r2SCAN predicts that the O_Ge defect in diamond-cubic germanium (Fd-3m) (at the measured lattice, charge -2, Cs symmetry, atom: the defect's O, with 2 Ge as neighbours) has a bond angle Ge-O-Ge of 152 degrees.